Hg<sub>2</sub>ZnS<sub>2</sub>Se (I4mm), on the lattice of Cd2ZnS2Se | GGA-PBEsol | reflectance at 589 nm: 35.24 % | refractive index at 589 nm: 3.748 | extinction coefficient at 589 nm: 0.779 | refractive index at 193 nm: 1.133 | extinction coefficient at 193 nm: 1.806
Rb<sub>2</sub>N<sub>2</sub>F (C2/m), on the lattice of K2N2F | GGA-PBEsol | reflectance at 589 nm: 0.051 % | refractive index at 589 nm: 1.029 | extinction coefficient at 589 nm: 0.036 | refractive index at 193 nm: 1.698 | extinction coefficient at 193 nm: 0.099
Sn3S (Pmm2) | WC | reflectance at 589 nm: 59.14 % | refractive index at 589 nm: 3.017 | extinction coefficient at 589 nm: 3.660 | refractive index at 193 nm: 0.874 | extinction coefficient at 193 nm: 2.036
Ca<sub>3</sub>Ga<sub>2</sub>O<sub>6</sub> (I4/mmm), +2% uniaxial strain along [100], other dimensions held | GW (G0W0@PBE) | reflectance at 589 nm: 9.585 % | refractive index at 589 nm: 1.897 | extinction coefficient at 589 nm: 0.000 | refractive index at 193 nm: 2.180 | extinction coefficient at 193 nm: 0.234
Ir<sub>2</sub>HgGa (P4/mmm) | r²SCAN (remark: doubtful) | reflectance at 589 nm: 46.20 % | extinction coefficient at 589 nm: 2.523 | refractive index at 193 nm: 2.327
Co<sub>4</sub>Pt<sub>5</sub>Ni (P4/mmm), at 1.5 GPa | r²SCAN | reflectance at 589 nm: 66.16 % | refractive index at 589 nm: 3.085 | extinction coefficient at 589 nm: 4.447 | refractive index at 193 nm: 1.195 | extinction coefficient at 193 nm: 1.632
Ca<sub>2</sub>MoO<sub>4</sub> (Cmce), at 8 GPa | r²SCAN (remark: doubtful: two programs disagree under PBEsol) | reflectance at 589 nm: 0.437 % | refractive index at 589 nm: 1.063
Fe7Pt (P4/mmm) | GGA-PBEsol | reflectance at 589 nm: 59.00 % | refractive index at 193 nm: 1.266
CrRuFeGa (F-43m) | TM | reflectance at 589 nm: 66.07 % | refractive index at 589 nm: 5.266 | extinction coefficient at 589 nm: 4.777 | refractive index at 193 nm: 1.014 | extinction coefficient at 193 nm: 2.050
La2CoNiCu2Si4 (P4mm), +3% biaxial strain in the (110) plane, other dimensions held | GGA-PBEsol | reflectance at 589 nm: 46.07 % | refractive index at 589 nm: 2.557 | extinction coefficient at 589 nm: 2.513 | refractive index at 193 nm: 1.609 | extinction coefficient at 193 nm: 2.284
In<sub>5</sub>GaAs<sub>3</sub>Sb<sub>3</sub> (Pmm2), +1.5% biaxial strain in the (100) plane | mBEEF | reflectance at 589 nm: 39.89 % | refractive index at 589 nm: 3.855 | refractive index at 193 nm: 0.913 | extinction coefficient at 193 nm: 2.135
Rh3Sn4 (R-3m) | GGA-PBEsol | reflectance at 589 nm: 57.01 % | refractive index at 589 nm: 2.387 | extinction coefficient at 589 nm: 3.277 | refractive index at 193 nm: 1.353 | extinction coefficient at 193 nm: 2.472
bct indium, +3% uniaxial strain along [001] | GGA-PBEsol | reflectance at 589 nm: 88.75 % | refractive index at 589 nm: 1.136 | extinction coefficient at 589 nm: 5.983 | refractive index at 193 nm: 0.118 | extinction coefficient at 193 nm: 1.786; vs experiment: unstrained In (I4/mmm): refractive index = 1.29 (at 600 nm, 298 K)
AsP<sub>3</sub> (R3m) | r²SCAN+D3(BJ) | reflectance at 589 nm: 38.06 % | refractive index at 589 nm: 3.834 | extinction coefficient at 589 nm: 1.181 | refractive index at 193 nm: 1.465 | extinction coefficient at 193 nm: 2.930
Ir<sub>8</sub>Te<sub>5</sub>S<sub>7</sub> (P1), +2.4% biaxial strain in the (001) plane | GGA-PBEsol | reflectance at 589 nm: 49.45 % | refractive index at 589 nm: 4.171 | extinction coefficient at 589 nm: 2.503 | refractive index at 193 nm: 1.726 | extinction coefficient at 193 nm: 2.133
ZrAg<sub>5</sub> (P4/mmm) | TM | reflectance at 589 nm: 74.03 % | refractive index at 589 nm: 1.309 | extinction coefficient at 589 nm: 3.851 | refractive index at 193 nm: 1.036 | extinction coefficient at 193 nm: 1.453